DFT results

## Te2O5 (ditellurium pentoxide) [#4]
phonons at Γ and the response to a field (r²SCAN+rVV10) results
static dielectric constant used in AMSET: 14.3
effective energy of the polar optical phonons: 58 meV

## CdPb2As2 [R-3m]
r²SCAN+rVV10 results
bulk modulus B0: 46 GPa